Simulation summary

DFT (r2SCAN) gives neutral antisite thallium on the bismuth sublattice (site 2 of 3) in orthorhombic Cs4TlBi3 (Pmm2) (32-atom supercell) a density of states within about 0.4 eV of the Fermi energy of 0.416 states/eV per atom.
DFT (PBEsol) predicts that the (101) face of tetragonal LaRhNiSnAs (P4/nmm) (thickness t = 11.9 Å) has a surface energy of 1.10 J/m^2.
r²SCAN+D3(BJ) gives a sheet of CaOCl (C2/m) (1 layer) a theoretical minimum vertical band gap of 3.798 eV.
hybrid DFT (HSE06) gives antimony at the phosphorus position (site 3 of 3) in monoclinic In7NP6 (Cm) (1 out of 12) (remark: doubtful: it includes the strain energy of another functional's geometry) a substitution energy E_sub of 0.68 eV.
r²SCAN+D3(BJ) gives barium at the sodium position in rhombohedral NaBiF6 (R-3) (1 out of 4) a substitution energy E_sub of -3.67 eV.
hybrid DFT (HSE06) predicts that rhombohedral Al2Mo5 (R-3m) has a theoretical band gap Eg of 0.00 eV.
hybrid DFT (HSE06) predicts that the (100) face of monoclinic InAlTe3 (P21/c) (thickness t = 12.4 Å) has a theoretical minimum vertical band gap of 1.687 eV.
DFT (r2SCAN) gives Cs2Mn3Te4 (Ibam) (remark: not the ground state) a largest single-site spin moment (m_max) of 4.589 μ_B.